A tellurium dopant on an iodine site in Cs₂LiCrI₆ (P3̄m1, #164) (1 in 18) was studied in N12, where its net spin moment of the cell equals 9.998 μB and its largest spin moment on one atom equals 2.915 μB. A neutral bromine antisite on the nickel site in FrNiBr₃ (P6₃/mmc, #194) (30-atom cell) was studied in HLE16, where its net spin moment of the cell equals 13 μB and its largest spin moment on one atom equals 1.284 μB. Within DFT-PBEsol, a phosphorus dopant on an oxygen site (2-fold site) in shcherbinaite (V₂O₅) (1 in 20) is found to have a net spin moment of the cell of 3 μB and a largest spin moment on one atom of 0.597 μB. V substituting for Ti in CaPd3Ti4O12 (Im-3) (1 in 8) was studied in r²SCAN-L, where its net spin moment of the cell equals 0.999 μB and its largest spin moment on one atom equals 0.883 μB. A neutral vacancy on the oxygen sublattice in Ba₂FeBiO₆ (I4/mmm, #139) (30-atom cell) was studied in DFT-HSE06 (remark: not the ground state), where its net spin moment of the cell equals 11.06 μB and its largest spin moment on one atom equals 3.762 μB. A neutral selenium antisite on the lead site (next to 4 S and 2 Se) in Pb₄SSe₃ (P4/mmm, #123) (32-atom cell) was studied in DFT-r2SCAN, where its net spin moment of the cell equals 2.002 μB and its largest spin moment on one atom equals 0.695 μB. Within r²SCAN+D3(BJ)-ATM, an oxygen dopant on a fluorine site in Rb₂OsF₂Br₄ (C2/m, #12) (1 in 8) is found to have a net spin moment of the cell of 7 μB and a largest spin moment on one atom of 1.135 μB. Within MS1, a phosphorus dopant on a selenium site in MgAl₂Se₄ (I4̄2m, #121) (1 in 20) is found to have a net spin moment of the cell of 0.998 μB and a largest spin moment on one atom of 0.349 μB. An aluminum dopant on a nickel site in NiCl₂ (P6₃mc, #186) (1 in 18) was studied in MS-PBEl, where its net spin moment of the cell equals 33 μB and its largest spin moment on one atom equals 1.574 μB. A nickel dopant on a zinc site (site 2 of 2) in CdZn₃O₄ (Pmm2, #25) (1 in 12) was studied in DFT-r2SCAN, where its net spin moment of the cell equals 2.031 μB and its largest spin moment on one atom equals 1.636 μB. A neutral Te-on-Pd antisite (site 3 of 5) in CrPd14Te (P4/mmm) (32-atom cell) was studied in HISS (remark: doubtful), where its net spin moment of the cell equals 7.676 μB. Within DFT-PBEsol, a neutral vacancy on the aluminum sublattice (next to 4 P) in Al₃B₂P₃As₂ (R3m, #160) (70-atom cell) (remark: doubtful) is found to have a net spin moment of the cell of 0.500 μB and a largest spin moment on one atom of 0.060 μB.